r2SCAN gives a substitutional zinc impurity at the indium site (site 1 of 5) in Cu11In9 (#10) (1-in-18 replacement) a substitution energy of -0.26 eV.